First-principles data

Se10 Sn1 Zr4, neutral missing Se atom (v_Se) (site 4 of 5) in a sheet, pure-element reservoirs, 30-atom supercell by HSE06 (remark: doubtful: it includes the strain energy of another functional's geometry) -> ΔEf 1.06 eV